Calculated properties

Task: estimate the r²SCAN+rVV10 result for the (001) surface of In (space group Im-3m) (11.2 Å film) (remark: doubtful).
Answer: electronic density of states near the Fermi level (within about 0.2 eV) 0.473 states/eV per atom

Task: estimate the LDA result for a (001)-oriented beta-tin Si surface (space group I4<sub>1</sub>/amd) (4.0 Å film).
Answer: E<sub>vac</sub> − E<sub>F</sub> 4.24 eV
Experimentally, Si (Fd-3m) has a work function of 4.85 eV (single crystal, (001) face, 2x1 reconstructed clean surface).

Q: What does PBEsol give for Ca₂AsBr (space group P3m1)?
A: The one-third of the trace of the high-frequency dielectric tensor is 5.315 and the long-wavelength refractive index n<sub>∞</sub> averaged over polarisation directions is 2.305.

Task: estimate the r²SCAN+D3(BJ) result for the (11-20) surface of GaAlNAs (space group R3m) (7.1 Å film) (remark: doubtful: it includes the strain energy of another functional's geometry).
Answer: surface formation energy 0.47 J/m^2

Q: What does PBE give for Cd substituting for Al (site 4 of 6) in Al2PAs (space group P3m1) (1 in 24) (remark: doubtful: the moment doesn't fit the electron count, so bands are partly filled on this k-mesh)?
A: The net spin magnetisation per cell is 0.552 μ_B and the maximum site-projected spin moment is 0.105 μ_B.

Task: estimate the PBE+D3(BJ) result for a two-dimensional crystal of TiS<sub>2</sub> (space group P-3m1) (3 layers).
Answer: nearest-neighbor distance averaged over all atoms 2.410 Å, thickness between the outermost atoms 14.02 Å and mean layer spacing 5.575 Å

Task: estimate the PBEsol result for a (11-20)-oriented ordered In<sub>0.2</sub>Ga<sub>0.6</sub>Al<sub>0.2</sub>P surface (space group R3m) (5.9 Å film).
Answer: surface formation energy 0.87 J/m^2

Q: What does vdW-DF-cx give for a (010)-oriented LaNiC<sub>2</sub> surface (space group Amm2) (6.9 Å film) (remark: doubtful: it includes the strain energy of another functional's geometry)?
A: The surface formation energy is 2.12 J/m^2.

Q: What does PBEsol give for substitutional palladium in hcp Au (space group P6<sub>3</sub>/mmc) (1 in 36)?
A: The substitution energy is -0.35 eV.

Q: What does PBE give for a (100)-oriented CoPdSi<sub>2</sub> surface (space group P2<sub>1</sub>) (13.8 Å film)?
A: The E<sub>vac</sub> − E<sub>F</sub> is 4.65 eV.

Task: estimate the MACE-MPA-0 (machine-learned potential) result for a neutral oxygen monovacancy (site 2 of 2) in LaAlO<sub>3</sub> (space group Imma) (40-atom cell, from the pure elements).
Answer: formation energy E<sub>f</sub> 6.19 eV

Q: What does PBE0@PBE give for a (100)-oriented ordered In<sub>0.25</sub>Ga<sub>0.25</sub>Al<sub>0.5</sub>N surface (space group I-4) (11.3 Å film)?
A: The valence band maximum below the vacuum level is 5.95 eV.

Q: What does PBEsol give for a (010)-oriented ordered In<sub>0.4</sub>Ga<sub>0.6</sub>As surface (space group Cm) (4.1 Å film)?
A: The surface formation energy is 0.50 J/m^2.

Task: estimate the LDA result for a (110)-oriented Cs<sub>2</sub>MoTlF<sub>6</sub> surface (space group Fm-3m) (6.8 Å film) (remark: doubtful: it includes the strain energy of another functional's geometry).
Answer: surface formation energy 0.30 J/m^2

Task: estimate the PBEsol result for oxygen on the nitrogen site (next to 3 Al and 1 Ga) in Ga<sub>5</sub>AlN<sub>3</sub>P<sub>3</sub> (space group P3m1) (1 in 9).
Answer: substitution energy -1.70 eV

Q: What does revPBE give for a (010)-oriented Ta<sub>2</sub>O<sub>5</sub> surface (space group Cmmm) (6.5 Å film) (remark: doubtful: it includes the strain energy of another functional's geometry)?
A: The surface formation energy is 0.40 J/m^2.

Task: estimate the PBEsol result for a neutral Si interstitial in SnSiGe2 (space group P3m1) (36-atom cell, from the pure elements).
Answer: formation energy E<sub>f</sub> 2.17 eV

Q: What does PBE give for δ′-NbN (space group P63/mmc)?
A: The electronic density of states near the Fermi level (within about 0.2 eV) is 0.205 states/eV per atom and the average Fermi velocity is 4.490 10⁵ m/s.

Q: What does LDA give for a two-dimensional crystal of ordered InSe<sub>0.5</sub>S<sub>0.5</sub> (space group R3m) (1 layer)?
A: The cleavage energy E<sub>cl</sub> is 0.25 J/m^2.

Q: What does LDA give for a neutral silicon monovacancy (site 5 of 6) in Ge<sub>4</sub>Si<sub>3</sub> (space group Cm) (42-atom cell, Ge-rich) (remark: doubtful: it includes the strain energy of another functional's geometry)?
A: The formation energy E<sub>f</sub> is 3.13 eV.

Q: What does LDA give for a neutral Al-on-P antisite (site 1 of 3) in Al4P3As (space group Pm) (32-atom cell, from the pure elements) (remark: doubtful: it includes the strain energy of another functional's geometry)?
A: The formation energy E<sub>f</sub> is 4.27 eV.

Task: estimate the LDA result for a (10-10)-oriented PbS surface (space group P6<sub>3</sub>mc) (7.1 Å film).
Answer: valence band maximum below the vacuum level 5.25 eV
Experimentally, PbS (Fm-3m) has an ionisation energy of 5 eV (photoemission threshold).

Task: estimate the GFN1-xTB (tight binding) result for a neutral germanium monovacancy in Si<sub>4</sub>Ge<sub>3</sub>C (space group P-43m) (32-atom cell).
Answer: electronic density of states near the Fermi level (within about 0.4 eV) 0.302 states/eV per atom

Q: What does HSE06 give for a two-dimensional crystal of SbAsN<sub>2</sub>?
A: The theoretical bandgap energy is 2.74 eV.

Q: What does LDA give for a (11-20)-oriented Zn<sub>3</sub>SSe<sub>2</sub> surface (space group P3m1) (4.0 Å film)?
A: The valence band maximum below the vacuum level is 6.28 eV.

Q: What does PBEsol give for the (10-10) surface of TaVC2 (space group R-3m) (3.5 Å film)?
A: The nearest-neighbor distance averaged over all atoms is 2.027 Å, the height difference between the highest and lowest nuclei in the film is 2.193 Å and the closest atom–atom distance is 1.978 Å.

Task: estimate the PBE result for aluminum on the silicon site (site 4 of 4) in ordered W<sub>0.75</sub>Mo<sub>0.25</sub>Si<sub>2</sub> (space group P2/m) (1 in 16) (remark: doubtful).
Answer: electronic density of states near the Fermi level (within about 0.4 eV) 0.182 states/eV per atom

Task: estimate the SevenNet-l3i5+D3(BJ) (machine-learned potential) result for Ba<sub>3</sub>TaNbO<sub>8</sub> (space group R3m).
Answer: highest zone-center phonon frequency of the computed cell 855.8 1/cm and alloy formation enthalpy from the R-3m parent compounds Ba<sub>3</sub>Nb<sub>2</sub>O<sub>8</sub> and Ba<sub>3</sub>Ta<sub>2</sub>O<sub>8</sub> -0.284 meV per atom

Q: What does PBE+D3 give for a (100)-oriented BeCdSn<sub>2</sub>P<sub>4</sub> surface (space group I-4) (11.3 Å film)?
A: The E<sub>vac</sub> − E<sub>CBM</sub> is 3.85 eV.

Q: What does LDA give for a (11-20)-oriented ordered Mg<sub>0.5</sub>Zn<sub>0.5</sub>O surface (space group P3m1) (4.9 Å film)?
A: The E<sub>vac</sub> − E<sub>CBM</sub> is 3.60 eV.

Task: estimate the PBEsol result for a neutral copper monovacancy (5-fold site) in SrCu<sub>2</sub>Sb<sub>2</sub> (space group P4/nmm) (30-atom cell).
Answer: average outward relaxation of the first-neighbor shell around the defect -0.085 Å and largest atomic shift in the host crystal 0.235 Å

Task: estimate the MACE-MPA-0 (machine-learned potential) result for ordered Cd<sub>0.2</sub>Hg<sub>0.8</sub>S (space group R3m).
Answer: cell volume per atom 27.0 Å³/atom